Relaxed structures from a DFT study of Cu on In's site at the P core of the perfect 60° dislocation in InP (F-43m)

They can include metastable forms and reference structures, such as a clean host or a free molecule. Learned potentials proposed many of the starting structures, and made any amorphous part.

The defect in the dipole's cell (CuIn287P288, charge -1, net moment 1 μB), relaxed in r2SCAN:
576
Lattice="19.6787 -20.5315 -0.9592 23.5939 20.5315 0.4259 0 0 16.707" pbc="T T T"
P 23.932 -3.855 -0.064
In 19.042 -2.984 -0.072
In 26.343 -2.996 -0.058
P 16.7 -3.889 0.031
P 21.712 -7.267 0.121
P 29.092 -7.196 0.135
In 24.117 -6.417 0.089
P 31.58 -3.572 0.092
P 21.523 -17.55 0.212
In 23.986 -16.689 0.194
P 24.143 -14.113 0.221
In 26.585 -13.27 0.226
P 26.644 -10.68 0.19
In 21.78 -9.829 0.198
In 29.079 -9.812 0.214
In 16.901 -6.426 0.202
In 31.52 -6.23 0.191
P 11.406 -0.632 0.227
In 16.813 -16.688 0.274
P 16.95 -14.132 0.34
In 19.348 -13.251 0.264
P 19.379 -10.694 0.26
In 14.62 -9.849 0.396
P 14.544 -7.321 0.402
In 12.011 -3.091 0.425
In 34.212 -2.894 0.41
P 12.239 -10.708 0.532
In 9.801 -6.6 0.631
P 42.151 -0.474 0.586
In 37.477 0.434 0.62
P 7.378 -7.287 0.728
P 35.001 -0.413 0.698
P 9.735 -4.111 0.763
P 38.003 2.956 0.773
In 5.37 -2.951 0.897
In 33.448 4.073 0.943
In 35.857 7.308 0.891
P 33.438 6.579 1
In 1.341 0.442 1.095
In 8.553 0.372 1.149
P 31.093 3.184 1.07
In 31 10.725 1.09
P 6.036 -0.455 1.155
P 9.21 2.89 1.192
In 28.661 7.357 1.177
P 28.616 9.878 1.209
In 11.786 3.593 1.271
P 11.774 6.246 1.252
P 26.313 6.419 1.304
In 14.186 7.201 1.317
P 14.21 9.82 1.255
P 21.487 9.806 1.343
In 16.647 10.668 1.324
In 23.885 10.69 1.308
P 16.73 13.253 1.327
In 26.348 14.153 1.297
P 16.854 2.946 1.438
In 26.448 3.876 1.356
P 19.115 6.382 1.38
In 21.519 7.245 1.369
P 23.951 13.243 1.35
In 19.18 14.089 1.367
P 19.422 16.651 1.434
P 26.545 16.696 1.407
In 21.896 17.535 1.426
P 14.916 -0.563 1.454
P 24.108 2.953 1.467
In 19.26 3.816 1.469
In 17.256 0.393 1.626
P 22.162 -0.471 1.718
P 29.324 -0.424 1.713
In 24.525 0.42 1.708
P 20.276 -3.86 2.037
In 22.658 -2.998 1.998
In 31.424 0.859 2.021
P 27.681 -3.809 2.067
In 15.473 -3.014 2.094
In 30.124 -2.9 2.118
P 25.375 -7.252 2.189
In 20.485 -6.412 2.203
In 27.798 -6.388 2.207
In 20.365 -16.675 2.305
P 20.527 -14.113 2.346
In 22.946 -13.25 2.31
P 22.994 -10.681 2.288
P 30.279 -10.73 2.315
In 25.414 -9.829 2.271
P 18.105 -7.284 2.292
P 32.733 -7.165 2.303
P 17.941 -17.578 2.353
In 15.807 -13.239 2.439
In 18.188 -9.831 2.353
P 15.804 -10.7 2.474
In 13.349 -6.481 2.502
In 35.207 -6.392 2.453
P 13.187 -3.963 2.495
P 35.402 -3.812 2.505
In 11.039 -9.899 2.634
In 37.927 -2.998 2.567
P 10.998 -7.392 2.699
P 38.57 -0.489 2.7
In 41.029 0.421 2.679
In 34.05 0.686 2.829
In 6.283 -6.435 2.867
In 8.763 -3.171 2.915
In 36.952 3.922 2.875
P 6.364 -3.904 2.993
P 34.556 3.169 3.01
P 37.011 6.449 2.965
In 32.254 7.393 3.101
P 2.447 -0.435 3.198
In 4.919 0.455 3.23
In 29.917 4.05 3.17
P 32.205 9.906 3.163
P 9.521 -0.73 3.276
P 5.481 2.988 3.256
In 7.991 3.787 3.275
P 8.106 6.376 3.281
P 29.868 6.556 3.251
In 10.57 7.178 3.327
In 13.006 10.739 3.328
In 27.445 10.728 3.311
In 13.55 0.249 3.416
P 13.136 2.834 3.382
P 15.451 6.363 3.422
In 25.114 7.278 3.396
P 17.862 9.804 3.418
P 25.068 9.825 3.391
In 20.284 10.661 3.432
P 27.479 13.261 3.376
In 22.784 14.107 3.445
P 27.648 3.006 3.45
In 15.55 3.773 3.495
In 22.894 3.834 3.543
P 22.736 6.389 3.46
In 17.873 7.227 3.459
P 20.365 13.226 3.455
P 23.011 16.662 3.527
In 25.436 17.581 3.499
P 20.515 2.959 3.576
P 18.54 -0.466 3.757
P 25.761 -0.478 3.831
In 20.912 0.415 3.771
In 28.078 0.495 3.763
P 23.932 -3.856 4.112
In 19.036 -2.986 4.101
In 26.343 -2.997 4.119
P 16.691 -3.888 4.204
P 21.712 -7.27 4.298
P 29.093 -7.195 4.313
In 24.116 -6.418 4.266
P 31.582 -3.571 4.269
P 21.52 -17.542 4.393
In 23.98 -16.67 4.389
P 24.141 -14.1 4.404
In 19.35 -13.254 4.442
In 26.587 -13.267 4.406
P 19.379 -10.696 4.437
P 26.645 -10.677 4.367
In 21.781 -9.833 4.377
In 29.079 -9.811 4.391
In 16.898 -6.425 4.378
In 31.521 -6.229 4.368
P 11.417 -0.635 4.409
In 16.815 -16.689 4.451
P 16.951 -14.133 4.516
In 14.616 -9.847 4.572
P 14.539 -7.318 4.58
In 12.055 -3.089 4.624
In 34.217 -2.893 4.589
P 12.234 -10.704 4.709
In 9.82 -6.614 4.817
P 42.142 -0.472 4.767
In 37.48 0.433 4.797
P 7.406 -7.331 4.938
P 35.003 -0.413 4.875
P 38.004 2.955 4.95
P 9.796 -4.127 4.973
In 5.354 -2.938 5.109
In 33.447 4.078 5.12
In 35.854 7.312 5.067
P 31.092 3.185 5.247
P 33.434 6.585 5.177
P 6.035 -0.452 5.327
In 8.564 0.375 5.339
In 1.326 0.455 5.291
In 31.015 10.689 5.282
P 9.212 2.892 5.37
In 11.791 3.596 5.45
P 11.774 6.247 5.429
In 28.66 7.353 5.354
P 14.209 9.821 5.432
P 28.618 9.873 5.386
In 26.448 3.874 5.533
P 26.312 6.417 5.481
In 14.187 7.202 5.494
In 21.519 7.246 5.546
P 21.487 9.807 5.52
In 16.646 10.667 5.501
In 23.886 10.689 5.486
P 23.953 13.243 5.527
P 16.728 13.252 5.505
In 19.177 14.087 5.547
In 26.35 14.148 5.48
P 14.922 -0.563 5.631
P 16.856 2.948 5.616
P 24.108 2.952 5.643
In 19.261 3.817 5.646
P 19.116 6.383 5.557
P 19.407 16.65 5.618
P 26.542 16.695 5.58
In 21.87 17.538 5.625
In 17.259 0.395 5.803
P 22.161 -0.471 5.895
P 29.324 -0.423 5.89
In 24.524 0.42 5.885
P 20.274 -3.86 6.21
P 27.681 -3.809 6.244
In 22.657 -2.999 6.173
In 31.425 0.859 6.196
In 15.488 -3.012 6.282
In 30.123 -2.9 6.294
In 25.414 -9.83 6.449
P 25.375 -7.253 6.366
In 20.484 -6.411 6.378
In 27.797 -6.389 6.384
P 17.94 -17.578 6.532
In 20.365 -16.676 6.492
P 20.526 -14.114 6.527
In 22.948 -13.255 6.5
P 22.994 -10.684 6.469
P 30.279 -10.73 6.493
In 18.187 -9.83 6.528
P 18.104 -7.283 6.467
P 32.734 -7.165 6.481
In 15.806 -13.238 6.614
P 15.803 -10.7 6.648
In 35.208 -6.391 6.632
In 13.352 -6.477 6.687
P 13.207 -3.958 6.7
P 35.404 -3.812 6.687
In 11.042 -9.899 6.819
In 37.931 -2.999 6.759
P 11.004 -7.393 6.893
P 38.569 -0.488 6.881
In 41.028 0.421 6.866
In 34.05 0.687 7.004
In 6.289 -6.441 7.053
In 8.774 -3.18 7.098
In 36.951 3.923 7.05
P 37.009 6.45 7.14
P 6.374 -3.911 7.176
P 34.555 3.17 7.185
In 29.917 4.05 7.348
In 32.256 7.389 7.288
P 2.45 -0.437 7.376
In 4.923 0.445 7.422
P 5.483 2.981 7.434
P 29.869 6.556 7.429
P 32.21 9.9 7.363
P 9.52 -0.733 7.46
In 7.991 3.784 7.458
P 8.106 6.374 7.458
In 10.569 7.178 7.506
In 13.006 10.739 7.506
In 27.447 10.728 7.488
In 13.553 0.246 7.593
P 13.137 2.833 7.56
P 27.648 3.007 7.628
P 15.452 6.364 7.599
P 22.736 6.389 7.637
In 17.874 7.228 7.636
In 25.115 7.278 7.574
P 17.863 9.805 7.595
P 25.069 9.825 7.568
In 20.285 10.662 7.61
P 20.367 13.227 7.632
P 27.483 13.26 7.554
In 22.787 14.107 7.626
In 15.55 3.774 7.672
In 22.895 3.835 7.72
P 23.019 16.662 7.705
In 25.447 17.578 7.692
P 20.516 2.96 7.753
P 18.542 -0.465 7.935
In 20.913 0.417 7.948
In 28.078 0.495 7.94
P 25.761 -0.477 8.008
P 23.931 -3.855 8.288
In 19.046 -2.984 8.281
In 26.342 -2.996 8.295
In 24.116 -6.417 8.442
P 16.706 -3.889 8.386
P 31.579 -3.572 8.446
P 26.643 -10.682 8.545
P 21.711 -7.266 8.474
P 29.092 -7.197 8.489
In 31.519 -6.23 8.545
P 21.523 -17.553 8.574
In 16.812 -16.687 8.628
In 23.991 -16.705 8.586
P 24.144 -14.125 8.588
In 19.347 -13.251 8.619
In 26.584 -13.273 8.585
P 19.378 -10.693 8.613
In 21.779 -9.829 8.553
In 29.078 -9.814 8.569
In 16.902 -6.426 8.557
P 11.418 -0.628 8.587
P 16.949 -14.131 8.692
In 14.619 -9.848 8.75
P 14.545 -7.32 8.76
In 12.036 -3.086 8.817
In 34.211 -2.893 8.765
P 12.238 -10.708 8.89
P 42.15 -0.473 8.948
In 9.807 -6.596 8.999
In 37.477 0.435 8.975
P 7.392 -7.302 9.146
P 35 -0.412 9.051
P 38.002 2.957 9.126
P 9.772 -4.111 9.183
In 35.856 7.309 9.245
In 5.409 -2.98 9.33
In 33.448 4.073 9.298
P 31.092 3.182 9.424
P 33.438 6.578 9.359
P 6.049 -0.467 9.503
In 1.339 0.44 9.482
In 8.565 0.371 9.528
P 9.213 2.889 9.55
In 28.661 7.358 9.531
In 31.008 10.716 9.471
In 11.789 3.594 9.626
P 11.775 6.247 9.605
P 14.211 9.821 9.609
P 28.619 9.878 9.565
In 26.448 3.876 9.71
P 19.116 6.383 9.734
P 26.314 6.42 9.658
In 14.187 7.202 9.671
In 21.52 7.246 9.723
P 21.488 9.807 9.697
In 16.648 10.669 9.679
In 23.887 10.69 9.664
P 23.956 13.243 9.704
P 16.732 13.254 9.683
In 19.183 14.09 9.727
In 26.354 14.149 9.664
P 14.922 -0.563 9.808
P 16.856 2.948 9.793
P 24.109 2.954 9.821
In 19.261 3.817 9.823
P 19.432 16.651 9.801
P 26.568 16.691 9.758
In 21.909 17.533 9.823
In 17.259 0.396 9.98
P 22.162 -0.47 10.072
P 29.323 -0.424 10.067
In 24.525 0.421 10.062
P 20.279 -3.858 10.391
P 27.68 -3.809 10.42
In 22.66 -2.997 10.351
In 31.424 0.858 10.377
P 25.374 -7.252 10.542
In 15.491 -3.011 10.456
In 30.122 -2.9 10.471
P 22.993 -10.681 10.642
In 25.413 -9.829 10.625
P 18.107 -7.283 10.645
In 20.486 -6.41 10.556
In 27.797 -6.389 10.56
P 17.939 -17.576 10.708
In 20.364 -16.676 10.666
P 20.525 -14.113 10.701
In 22.946 -13.251 10.669
P 30.279 -10.733 10.669
In 18.188 -9.83 10.706
P 32.733 -7.166 10.657
In 15.806 -13.238 10.792
P 15.805 -10.7 10.827
In 35.207 -6.392 10.808
In 13.349 -6.48 10.863
P 13.213 -3.961 10.873
P 35.401 -3.812 10.86
In 37.927 -2.998 10.927
In 11.041 -9.896 10.995
In 41.028 0.423 11.042
P 11.001 -7.391 11.068
P 38.569 -0.488 11.056
In 6.263 -6.319 11.238
In 34.05 0.685 11.182
In 36.951 3.922 11.228
In 8.675 -3.165 11.296
P 37.011 6.449 11.318
P 34.557 3.167 11.364
P 6.261 -3.801 11.521
In 29.917 4.05 11.524
In 32.255 7.391 11.464
P 32.21 9.901 11.539
P 9.516 -0.735 11.65
P 2.468 -0.453 11.559
P 5.495 2.921 11.627
In 7.987 3.776 11.64
P 8.105 6.367 11.635
P 29.869 6.557 11.606
In 4.966 0.346 11.652
P 13.135 2.832 11.735
In 10.568 7.173 11.683
P 25.074 9.829 11.744
In 13.005 10.738 11.683
In 27.449 10.743 11.665
P 27.488 13.27 11.738
In 13.54 0.242 11.765
P 27.648 3.007 11.804
In 15.547 3.773 11.849
P 15.452 6.363 11.775
P 22.738 6.391 11.814
In 17.874 7.229 11.813
In 25.116 7.282 11.75
P 17.865 9.806 11.772
In 20.288 10.663 11.787
P 20.374 13.228 11.81
In 22.796 14.111 11.807
P 20.517 2.961 11.93
In 22.895 3.837 11.897
P 23.081 16.66 11.898
In 25.553 17.542 11.926
P 18.542 -0.465 12.112
In 20.913 0.417 12.125
In 28.078 0.496 12.117
P 25.761 -0.477 12.185
P 23.933 -3.855 12.466
In 19.045 -2.983 12.459
In 26.343 -2.996 12.472
In 24.117 -6.417 12.619
P 16.705 -3.887 12.564
P 31.579 -3.572 12.622
P 21.524 -17.55 12.746
In 23.99 -16.689 12.737
P 26.644 -10.68 12.72
In 21.78 -9.829 12.729
In 29.079 -9.813 12.744
P 21.712 -7.266 12.651
P 29.092 -7.196 12.666
In 16.902 -6.424 12.733
In 31.52 -6.23 12.721
In 16.812 -16.687 12.805
P 24.143 -14.113 12.755
In 19.348 -13.251 12.795
In 26.586 -13.271 12.758
P 19.379 -10.694 12.79
P 11.411 -0.622 12.777
P 16.95 -14.131 12.869
In 14.62 -9.849 12.927
P 14.546 -7.321 12.935
In 34.211 -2.894 12.941
In 12.031 -3.079 12.973
P 12.239 -10.708 13.065
P 42.151 -0.476 13.12
In 9.797 -6.597 13.172
P 35 -0.414 13.228
In 37.477 0.434 13.151
P 7.379 -7.293 13.293
P 9.774 -4.112 13.332
P 38.003 2.956 13.303
In 35.856 7.309 13.422
Cu 5.366 -2.95 13.46
In 33.448 4.073 13.475
P 33.438 6.578 13.534
In 1.343 0.441 13.647
P 31.092 3.184 13.601
In 31.002 10.726 13.636
P 6.061 -0.689 13.701
In 8.468 0.358 13.682
P 9.206 2.868 13.724
In 28.661 7.359 13.707
P 28.617 9.879 13.74
In 11.779 3.581 13.801
P 11.772 6.239 13.782
P 26.314 6.42 13.835
In 14.184 7.198 13.847
P 14.209 9.819 13.785
In 23.894 10.697 13.839
In 26.358 14.202 13.833
In 26.448 3.877 13.887
P 19.117 6.384 13.91
In 21.521 7.249 13.899
P 21.493 9.81 13.873
In 16.646 10.667 13.854
P 23.97 13.249 13.882
P 16.73 13.253 13.858
In 19.181 14.089 13.9
P 14.919 -0.563 13.984
P 16.855 2.948 13.969
P 24.109 2.954 13.997
In 19.261 3.818 13.999
P 19.422 16.65 13.968
P 26.801 16.704 13.954
In 21.894 17.53 13.974
P 22.162 -0.47 14.249
P 29.323 -0.423 14.243
In 17.256 0.395 14.157
In 24.525 0.421 14.239
In 22.66 -2.997 14.529
P 20.279 -3.858 14.568
P 27.681 -3.809 14.597
In 15.484 -3.011 14.631
In 30.122 -2.9 14.648
In 31.424 0.859 14.552
P 25.375 -7.252 14.719
In 20.486 -6.41 14.733
In 27.797 -6.389 14.737
In 20.365 -16.674 14.837
In 22.946 -13.25 14.842
P 22.993 -10.681 14.818
P 30.279 -10.732 14.845
In 25.414 -9.829 14.801
P 18.107 -7.283 14.822
P 32.733 -7.166 14.834
P 17.939 -17.577 14.883
P 20.526 -14.112 14.877
In 18.189 -9.83 14.883
In 15.807 -13.239 14.969
P 15.806 -10.701 15.003
In 13.349 -6.48 15.034
In 35.207 -6.392 14.984
P 13.202 -3.962 15.037
P 35.401 -3.812 15.036
In 37.926 -2.999 15.1
In 11.041 -9.898 15.168
P 11.001 -7.393 15.236
P 38.569 -0.489 15.232
In 41.028 0.422 15.211
In 6.246 -6.321 15.374
P 6.237 -3.772 15.383
In 8.672 -3.142 15.411
In 34.049 0.684 15.359
In 36.952 3.922 15.405
P 34.557 3.167 15.54
P 37.012 6.448 15.494
In 32.254 7.392 15.636
P 2.474 -0.455 15.724
In 4.966 0.393 15.707
In 29.917 4.051 15.701
P 32.208 9.903 15.702
P 9.516 -0.723 15.793
P 5.492 2.951 15.776
In 7.989 3.781 15.8
P 8.106 6.371 15.811
P 29.868 6.557 15.782
In 27.447 10.738 15.84
In 13.542 0.244 15.943
P 13.134 2.831 15.912
In 10.569 7.175 15.857
In 25.115 7.281 15.927
P 17.864 9.805 15.948
P 25.071 9.827 15.922
In 13.005 10.738 15.858
P 27.478 13.266 15.905
P 27.648 3.007 15.981
In 15.547 3.772 16.025
P 15.451 6.362 15.952
P 22.737 6.39 15.99
In 17.873 7.227 15.989
In 20.286 10.662 15.961
P 20.37 13.226 15.985
In 22.791 14.11 15.971
P 23.06 16.659 16.044
In 25.522 17.544 15.969
P 20.516 2.96 16.106
In 22.895 3.836 16.073
P 18.541 -0.466 16.288
In 20.912 0.416 16.302
In 28.078 0.496 16.293
P 25.761 -0.477 16.362
